| Crystal | Space group | Case | Method | Remark | Result |
|---|---|---|---|---|---|
| Pd₃Mg | #221 | at the lattice parameters of MgAg₃ | GGA-PBE | doubtful | mean Fermi velocity 2.806 10⁵ m/s |
| AgCoZr₂ | #38 | - | PET-OMat-S (machine-learned potential) | without LO-TO splitting | highest zone-center phonon 197 cm⁻¹ |
| Al₃Co | #123 | - | RPBE | without LO-TO splitting | highest zone-center phonon 304 cm⁻¹ |
| Hg₂ZnCdTe₄ | #111 | ε_[001] = +3%, uniaxial | DFT-LDA | - | energy relative to the unstrained cell 2.583 meV/atom; uniaxial stress, positive in tension 0.910 GPa |
| Ga₂TeSe | - | sheet | GGA-PBEsol | doubtful | electron affinity 4.18 eV |
| CoPtGeSi | #11 | - | PET-OMat-S (machine-learned potential) | - | volume 14.3 Å³ per atom |
| TiHfMg₄O₈ | #17 | - | MACE-MPA-0+D3(BJ) (machine-learned potential) | - | volume 11.3 Å³ per atom |
| Mo₃Ta | #223 | - | TPSS | - | volume 16.5 Å³ per atom |